Sr3CoRuO6 (C2/c) was studied in r2SCAN+U, where its shear modulus G equals 58.3 GPa, its Young's modulus of elasticity equals 149 GPa, its Poisson coefficient equals 0.28, its ρ_calc equals 5.78 g cm⁻³, its bulk modulus of elasticity equals 113 GPa and its elastic anisotropy (universal index) equals 0.24.